Computed values

r2SCAN+rVV10 run on 4H-SiC(0001), with one H on each top Si atom, after adsorbing 1.0 O per nm², in-plane supercell area: 0.98 nm2 (remark: from a provisional projection; on the hexagonally stacked one of this polytype's two terraces) finished: mean O-Si ICOHP (added O bonded to 1 H and 1 Si) = -8.87 eV, mean O-Si bond order ICOBI (added O bonded to 1 H and 1 Si) = 0.79, mean O-H ICOHP (added O bonded to 1 H and 1 Si) = -9.24 eV, mean O-H bond order ICOBI (added O bonded to 1 H and 1 Si) = 0.80